DFT results

At the r²SCAN+rVV10 on rev-vdW-DF2 geometries level, an ordered monolayer of the sulfonic acid C6H6O3S (R-SO3H → RSO3* + ½ H2, R = phenyl) on adsorbate-free Cu(111) surface (remark: not checked against measurements; a small difference, which magnifies errors) shows a reaction energy per added molecule (on going from 3.64 to 4.55 per nm², negative if favourable) of -2.4 eV and a reaction energy per added molecule (on going from 4.55 to 5.21 per nm², negative if favourable) of 2.2 eV. According to r²SCAN+rVV10, an inhibitor layer of butyl(dimethylamino)dimethylsilane (bound by SiMe2(nBu)(NMe2) + H* → SiC6H15* + C2H7N) on a-HfO2 (6.7 OH/nm²) (1.19 nm² cell) (remark: this method missed its lab check on layers' densities and losses; one patch of a glass that a learned potential made) has a reaction energy per added molecule (from 0 to 0.8 per nm²) of -1.43 eV, a reaction energy per added molecule (from 0.8 to 1.7 per nm²) of -1.18 eV, a reaction energy per added molecule (from 1.7 to 2.5 per nm²) of -0.94 eV and a reaction energy per added molecule (from 2.5 to 3.3 per nm²) of -0.34 eV. At the HSE06-D3(BJ)//r²SCAN+rVV10 level, an inhibitor layer of ethanol (bound by EtOH → C2H5O* + H*, opening a bond of the surface) on methylated a-SiO2 slab modeling SiOCH, bearing 2.8 Si-CH3 groups and 1.4 OH groups per nm² (1.45 nm² cell) (remark: r2SCAN+rVV10 missed its lab check on layers' densities and losses; one patch of a glass that a learned potential made; sensitive to the site; the slab may have a lower form; this layer may not form) shows a reaction energy per added molecule (from 0 to 0.7 per nm²) of -1.29 eV, a reaction energy per added molecule (from 0.7 to 1.4 per nm²) of -1.00 eV, a reaction energy per added molecule (from 1.4 to 2.1 per nm²) of -0.47 eV, a reaction energy per added molecule (from 2.1 to 2.8 per nm²) of -0.58 eV, a reaction energy per added molecule (from 2.8 to 3.4 per nm²) of -0.65 eV and a reaction energy per added molecule (from 3.4 to 4.1 per nm²) of -0.37 eV. At the RPBE//r²SCAN+rVV10 level, an inhibitor layer of isopropanol (bound by iPrOH → C3H7O* + ½ H2) on W(110) (clean surface) (1.48 nm² cell) (remark: r2SCAN+rVV10 missed its lab check on layers' densities and losses) shows a reaction energy per added molecule (from 4 to 4.7 per nm²) of 1.51 eV. According to ωB97M-V//r²SCAN+rVV10, an inhibitor layer of 1,2,4-triazole (bound by triazole + OH* → C2H2N3* + H2O) on a-Al2O3 (7.2 OH/nm²) (1.11 nm² cell) (remark: r2SCAN+rVV10 missed its lab check on layers' densities and losses; another form might fill its gaps; one patch of a glass that a learned potential made; sensitive to the site; some protons have moved; the slab has a lower form) has a reaction energy per added molecule (from 1.8 to 2.7 per nm²) of -0.38 eV and a reaction energy per added molecule (from 2.7 to 3.6 per nm²) of 0.10 eV. According to rev-vdW-DF2//r²SCAN+rVV10, an inhibitor layer of acetic acid (bound by AcOH → C2H3O2* + ½ H2) on bare Ru(0001) (1.57 nm² cell) (remark: r2SCAN+rVV10 missed its lab check on layers' densities and losses) has a reaction energy per added molecule (from 5.1 to 6.3 per nm²) of -1.40 eV, a reaction energy per added molecule (from 6.3 to 7 per nm²) of -1.33 eV and a reaction energy per added molecule (from 7 to 7.6 per nm²) of -1.07 eV. According to rev-vdW-DF2, an ordered monolayer of the alkyne C20H38 (R-C≡CH → RCC* + ½ H2, R = octadecyl) on adsorbate-free Mo(110) surface (remark: not checked against measurements; a small difference, which magnifies errors) has a reaction energy per added molecule (on going from 3.58 to 4.09 per nm², negative if favourable) of -4.1 eV and a reaction energy per added molecule (on going from 4.09 to 4.77 per nm², negative if favourable) of -4.9 eV.